Within rev-vdW-DF2, Co diffusion along the coherent interface of Cu(111) with two sheets of h-BN (1:1 supercell match, relative rotation 0°, with the strain (0.7% and 0.7%) applied to BN) (remark: the same calculation in r2SCAN missed its lab check; an idealized interface) is found to have a migration barrier of the pair of substitutional Co and a vacancy on Cu sites (along [-101]) of 0.89 eV, a migration barrier of the pair of substitutional Co and a vacancy on Cu sites (along [1-21]) of 0.89 eV, a migration barrier of the Co interstitial or interstitialcy (along [-101]) of 0.45 eV and a migration barrier of the Co interstitial or interstitialcy (along [1-21]) of 0.45 eV.